Calculated properties

compound  space group  system  functional  remark  result
strontium molybdenum fluoride SrMoF6  Fm-3m  neutral strontium monovacancy (VSr), 32-atom supercell, elemental reference states  TM  doubtful: it includes the strain energy of another functional's geometry  E_f 6.60 eV
Bi2Sb2SeSTe4  -  sheet  DFT-r2SCAN  -  ΔH_f -0.25 eV per atom